RuSi [Pm-3m], Al on Si's site; LAK + defect scattering theory (remark: not checked against measurements; may not be converged with the cell's size); Δρ_0/c in the dilute limit: 0.686 μΩ cm per at.%
F atom elimination from GeHFCl2 upon gas-phase electron capture to leave the GeHCl2⁻ anion; ωB97M-V//ωB97X-D3(BJ) (remark: not checked against measurements); thermodynamic threshold energy at 0 K: 2.20 eV